Simulation summary

Within HSE06 hybrid DFT, CsInSiO4 [Imm2] is found to have a calculated lowest direct bandgap of 4.51 eV and a calculated fundamental gap including spin–orbit effects of 4.46 eV.
Rb₂CaCdP₂ [Ibam] was studied in HSE06 hybrid DFT, where its calculated lowest direct bandgap equals 2.04 eV and its calculated fundamental gap including spin–orbit effects equals 1.76 eV.
Within HSE06 hybrid DFT, K₄ZnCl₆ [R3̄c] is found to have a calculated lowest direct bandgap of 5.82 eV and a calculated fundamental gap including spin–orbit effects of 5.75 eV.
Within HSE06 hybrid DFT, trirutile-type lithium hexafluoromolybdate(IV) is found to have a calculated lowest direct bandgap of 2.29 eV.
Within HSE06 hybrid DFT, Cs₂RbMn₂F₇ [I4/mmm] is found to have a calculated lowest direct bandgap of 5.37 eV.
Within r2SCAN+rVV10, RbTlGa₂Br₈ [R3̄] is found to have a calculated lowest direct bandgap of 3.96 eV and a calculated fundamental gap including spin–orbit effects of 3.62 eV.
Within HSE06 hybrid DFT, calcium hydroxychloride [P6₃mc] is found to have a calculated lowest direct bandgap of 6.90 eV and a calculated fundamental gap including spin–orbit effects of 6.87 eV.
Within r2SCAN meta-GGA, Cs₂CdSnF₆ [P4/mmm] is found to have a calculated lowest direct bandgap of 2.70 eV and a calculated fundamental gap including spin–orbit effects of 1.25 eV.